Simulation summary

thermal ALD cycle IrH(CO)4 / purge / H2O2 / purge for Ir on Ir(111), doses: 10 Pa for 2 s then 100 Pa for 10 s, with 5 s purges
functional: a mean-field microkinetic model on r²SCAN+rVV10//rev-vdW-DF2 (worse than guessing on published processes)
remark: this model missed its lab check; the model has no sink for the precursor's carbon, so any that stays limits growth; self-limited growth
net Ir growth per cycle (100 °C): 4.7 atoms/nm²